| Formula | Symmetry | Case | Theory | Remark | Result | lab value |
|---|---|---|---|---|---|---|
| MnAsSe4 | P-1, triclinic | - | rev-vdW-DF2 | - | density of states N(E) averaged over approximately E_F ± 0.4 eV 0.416 states/eV per atom; spin polarization ratio near the Fermi energy 4.69 %; largest single-site spin moment (m_max) 2.672 Bohr magnetons | - |
| Sn2CoZr6 | P-62m, hexagonal | neutral tin-site vacancy (VSn), simulation box of 27 atoms | DFT-PBEsol | - | density of states N(E) averaged over approximately E_F ± 0.4 eV 1.065 states/eV per atom | - |
| Pd2Ca6Ge | P31m, trigonal | substitutional silver on the palladium site (AgPd), 1/6 substitution | DFT-HSE06 | - | density of states N(E) averaged over approximately E_F ± 0.4 eV 0.460 states/eV per atom | - |
| beta-MoB2 | R-3m | Pd substituting for Mo, 12.5% Pd | AM05 | - | density of states N(E) averaged over approximately E_F ± 0.4 eV 0.366 states/eV per atom | - |
| AlPd2Pt | I4/mcm, tetragonal | - | r2SCAN+SOC | - | density of states N(E) averaged over approximately E_F ± 0.2 eV 0.545 states/eV per atom | - |
| (110) VMgO3 surface | Cmcm, orthorhombic | film 9.3 angstroms in thickness | DFT (LDA) | - | electron affinity χ 3.83 eV | - |
| (010) TiZrSi4 surface | P-1, triclinic | film 10.0 angstroms in thickness | PET-OMat-S (machine-learned potential) | - | surface energy σ 1.47 J m⁻² | - |
| (010) Al2AgSrSi surface | Imm2, orthorhombic | film 8.8 angstroms in thickness | r2SCAN+SOC | - | density of states N(E) averaged over approximately E_F ± 0.2 eV 0.308 states/eV per atom | - |
| orthorhombic ruthenium diboride | - | - | r2SCAN+D3(BJ) | - | density of states N(E) averaged over approximately E_F ± 0.4 eV 0.227 states/eV per atom | - |
| Ni2Cu | I41/amd | (001) surface, 10.5 Å film | HISS | doubtful | workfunction 4.14 eV | - |
| (100) CuAsSe surface | Pnma, orthorhombic | film 5.8 angstroms in thickness | DFT-PBEsol | - | workfunction 4.39 eV | - |
| Hg2Cd3S4Se | I-4m2, tetragonal | - | DFT-PBEsol | - | average volume per atom 25.6 Å³ per atom | - |
| Cu2LiKBr4 | I222, orthorhombic | substitutional magnesium on the lithium site (MgLi), 1/4 substitution | r2SCAN+D3(BJ)-ATM | - | substitution energy 2.18 eV | - |
| NiPd3Si2Ge2 | Pm, monoclinic | - | DFT-PBEsol | - | average volume per atom 14.5 Å³ per atom | - |
| chromium(III) oxide chloride (CrOCl) | Pmmn, orthorhombic | ultrathin sheet, thickness of 2 layers | DFT-HSE06 | - | computed bandgap energy 3.27 eV | bulk CrOCl (Pmmn): band gap = 2.8 eV (bulk) |
| (100) ZnBa2AsSb surface | P21/m, monoclinic | film 14.9 angstroms in thickness | DFT-HSE06 | - | surface energy σ 0.28 J m⁻² | - |
| Ni4Co3Fe2 | C2/m, monoclinic | - | SevenNet-l3i5 (machine-learned potential) | doubtful: it relaxed to a cell whose proportions differ from the given one's by over 8% | frequency of the lowest Γ-point optical mode (negative values denote imaginary frequencies) 149.0 1/cm | - |
| (100) CeTeCl surface | P4/nmm, tetragonal | film 4.4 angstroms in thickness | PBEsol+SOC | - | magnetic moment per atom 0.31 μB per atom | - |
| (110) Al4Mo surface | I4/m, tetragonal | film 9.3 angstroms in thickness | PBEsol+DMFT | - | computed bandgap energy 0.00 eV | - |
| Ti2GaCuO6 | R3, rhombohedral | substitutional cobalt on the copper site (CoCu), 1/4 substitution | DFT-r2SCAN | - | net spin magnetization integrated over the cell 2 Bohr magnetons; largest single-site spin moment (m_max) 2.198 Bohr magnetons | - |
| W2O3I2Br2 | P1, triclinic | - | rev-vdW-DF2 | - | mixing energy relative to W2O3I4 and W2O3Br4 in the C2/m structure -1.463 meV/atom | - |
| Cu2SrGeS4 | P3221, trigonal | neutral sulfur-on-copper antisite defect (SCu), simulation box of 24 atoms | DFT-HSE06 | - | computed largest energy gap near the Fermi level 2.104 eV; computed ε(lowest unoccupied) − ε(highest occupied) 0.000 eV | undoped Cu2SrGeS4 (trigonal): band gap = 2.8 eV |
| hafnium disilicide (HfSi2) | C2/c, monoclinic | substitutional silver on the hafnium site (AgHf), 1/10 substitution | DFT-PBEsol | - | substitution energy 3.99 eV | - |
| AlGa2In5N8 | P3m1, trigonal | substitutional arsenic on the nitrogen site (AsN) (site 2 of 8), 1/24 substitution | PBEsol+D3(BJ) | doubtful: it includes the strain energy of another functional's geometry | substitution energy 2.05 eV | - |
| ZnCdS2 | - | (110) slab, ~10 Å slab cut parallel to {21-30} of the hexagonal parent structure, with O occupying the outermost S sites | DFT-r2SCAN | - | ionization potential 6.10 eV | - |
| Au2C3S3 | P-1, triclinic | - | SOGGA | doubtful: it includes the strain energy of another functional's geometry | E_form 0.15 eV atom⁻¹ | - |
| (11-20) CuIr4RuW2 surface | P3m1, trigonal | film 4.1 angstroms in thickness | r2SCAN+SOC | - | density of states N(E) averaged over approximately E_F ± 0.2 eV 1.140 states/eV per atom | - |
| CaV2O4 | Cmcm | Ti substituting for V, 1 in 12 | r2SCAN+rVV10 | - | density of states N(E) averaged over approximately E_F ± 0.4 eV 0.353 states/eV per atom; spin polarization ratio near the Fermi energy 86.34 %; net spin magnetization integrated over the cell 22.78 Bohr magnetons; largest single-site spin moment (m_max) 1.821 Bohr magnetons | - |
| barium hexafluoronickelate(IV) (BaNiF6) | R-3m, rhombohedral | (11-20) surface plane, film 3.7 angstroms in thickness | DFT-HSE06 | - | ionization potential 10.22 eV | - |
| W3V2Nb2 | Cm, monoclinic | - | WC | - | density of states N(E) averaged over approximately E_F ± 0.4 eV 0.898 states/eV per atom | - |
| SnW2S5Te | Cm, monoclinic | - | r2SCAN+rVV10 | - | computed bandgap energy 0.39 eV | - |
| OsSbTe | P21/c | Ru substituting for Os, 1 in 16 | DFT-PBEsol | - | substitution energy -0.73 eV | - |